Simulation summary

Ca2Zn3O5 [R-3m] was studied in PET-MAD-S 1.6 (machine-learned potential) (remark: without LO-TO splitting), where its highest phonon wavenumber at q = 0 (without LO–TO splitting) equals 608 cm-1.